Computed values

1. ordered CdSn₂Se₂.₅S₀.₅ (Cmmm): r2SCAN+rVV10 energy of formation -0.5 eV per atom
2. AuPtSc (I4mm): DFT-PBEsol energy of formation -0.9 eV per atom